Formula, Space group, Case, Theory, Result
V3Mo3RhGa, R3, periodic 1/1 multilayer, r²SCAN, density 8.888 g/cm³; lattice constant a 6.891 Å; lattice constant c 8.359 Å; mean distance from V to its 14 nearest neighbours 2.821 Å; mean distance from Mo to its 14 nearest neighbours 2.825 Å
SnSi2Ge2C, Pm, periodic 1/1 multilayer, TASK, computed band gap 0.00 eV